Computed values

PdAg2 (I4/mmm) by HSE06 → density of states within about 0.2 eV of the Fermi level 0.278 states/eV per atom, mean Fermi velocity 10.39 10⁵ m/s
RbMgCrF6 (#149) by r2SCAN → net moment 0.33 μB per atom
Sr3Sn2GeF18 (Immm) by HSE06 → mean distance from Ge to its 6 nearest neighbours 1.807 Å
LaPdAuSn2 (#2), neutral vacancy on the La sublattice (VLa), 30-atom simulation cell by r2SCAN → density of states within about 0.4 eV of the Fermi level 0.438 states/eV per atom
Ba2ScPbO6 (#225), neutral vacancy on the Ba sublattice (VBa), supercell size: 30 atoms, reference: pure elements by r2SCAN → defect formation energy 10.38 eV
Sc4Au2AgGa (#166), neutral vacancy on the Ag sublattice (VAg), 32-atom simulation cell by rev-vdW-DF2 → density of states within about 0.4 eV of the Fermi level 0.954 states/eV per atom
Sr2NiO3Cl, (100) film, t ≈ 8 Å, outermost Ni atoms replaced with Mn by HSE12 → largest spin moment on one atom 3.058 μB
WSSe (Pm), sheet, 2 layers by LDA → mean electron mass 0.41 electron masses
rutile SnO2, As dopant on an O site (AsO), x_As = 3.12% by r2SCAN → net spin moment of the cell 1 μB, largest spin moment on one atom 0.475 μB
RhCo8 (#139) by MACE-MPA-0 (machine-learned potential) → volume 11.4 Å³ per atom
Ag2V3S6Se (#189) by PBEsol → energy of formation -0.81 eV per atom
Co4PtNi3 (#160), Mn dopant on a Co site (MnCo) (site 2 of 4), x_Mn = 6.25% by PBEsol → density of states within about 0.4 eV of the Fermi level 1.229 states/eV per atom, spin polarisation near the Fermi level -56.25 %, net spin moment of the cell 36.94 μB, largest spin moment on one atom 2.826 μB
Ba2Sc2Cu2Te3Se3 (#8) by B3PW91 (remark: doubtful: it includes the strain energy of another functional's geometry) → energy of mixing from BaScCuTe3 and BaScCuSe3 in the Cmcm structure 23.06 meV/atom
Ba2Pt6GaAs (R-3m), neutral Ga interstitial, 30-atom cell, from the pure elements by PBEsol → defect formation energy 0.47 eV
(100) Ag2CuInS4 surface (#82), film 8.4 angstroms in thickness by HSE06 → calculated band gap 0.00 eV
HfZrNb2Si2 (I4mm), (100) surface, 5.7 Å film by vdW-DF3-opt1 → density of states within about 0.2 eV of the Fermi level 1.079 states/eV per atom
Pt5SSe5Te4 (#156), As dopant on a Se site (AsSe) (site 4 of 5), substitution level 1/15 by r2SCAN+D3(BJ) → lattice constant a 3.845 Å, lattice constant c 25.85 Å, mean distance from the doped site to its 3 nearest neighbours 2.528 Å, change in volume per atom -0.195 %
Ta7Mo, (100) film, t_film ≈ 9 Å, surface ∥ parent {110}_cubic, outermost Mo → Mn by PBEsol → density of states within about 0.2 eV of the Fermi level 1.129 states/eV per atom
LaPd4B (#191), neutral antisite Pd on the La sublattice (PdLa) (6-fold site), supercell size: 36 atoms, reference: pure elements by OFR2 (remark: doubtful: it includes the strain energy of another functional's geometry) → defect formation energy 4.38 eV
SrY2Ni4Ga2 (C2/m), (110) surface, 7.6 Å film by PBEsol → work function 3.43 eV
(100) Rb2AsOF5 surface (#107), film 8.9 angstroms in thickness by HSE06 → calculated band gap 5.38 eV
Ti2SnN (#194) by HSE06 → calculated band gap 0.00 eV
(010) Pt5Pd4 surface (#71), film 4.1 angstroms in thickness by r2SCAN → mean distance to the nearest neighbour 2.643 Å, distance between the film's outermost nuclei 2.612 Å, shortest distance between two atoms 2.598 Å
(0001) RhNi3 surface (#194), film 8.2 angstroms in thickness by v2-sregTM → work function 5.09 eV
In3GaAl2P6 (Cm), neutral Cu interstitial, 36-atom cell, from the pure elements by PET-OMat-S (machine-learned potential) → defect formation energy 1.13 eV
Mg2Al2S2Se3 (P-3m1), sheet, 1 layer by HISS → ionization potential 5.59 eV
KCr5Se8 (C2/m), neutral Se interstitial, 28-atom cell by PBEsol → calculated gap between filled and empty levels 0.059 eV
(110) HfTiMoNi surface (#99), film 9.0 angstroms in thickness by HSE06 → density of states within about 0.2 eV of the Fermi level 0.672 states/eV per atom
TaRhCoZn (F-43m) by TM → density of states within about 0.2 eV of the Fermi level 0.401 states/eV per atom, mean Fermi velocity 2.894 10⁵ m/s, spin polarisation near the Fermi level 91.63 %, largest spin moment on one atom 0.952 μB
(100) RbCuFCl2 surface (#140), film 3.6 angstroms in thickness by LDA (remark: doubtful: the k-mesh, or the interpolation on it, may be too coarse) → density of states within about 0.2 eV of the Fermi level 0.250 states/eV per atom
(001) Cr2AgS4 surface (#12), film 5.3 angstroms in thickness by LDA (remark: doubtful) → net moment 0.00 μB per atom
(010) Au8Ag3Al2 surface (#65), film 7.5 angstroms in thickness by MACE-MPA-0 (machine-learned potential) → surface energy 0.93 J/m²